DFT results

regular N atom (as a self-trapping site) near the interface of SiO2 on Si3N4, within a-Si<sub>3</sub>N<sub>4</sub>, 6.2 Å beyond interface 2, first shell of 3 Si; TASK (remark: one site in one model; one charge is only metastable; the glass itself may hold the carrier; the carrier is trapped on other atoms nearby; the same calculation in HSE06 missed its lab check); transition level above valence band of amorphous Si3N4 (+1/0): -0.51 eV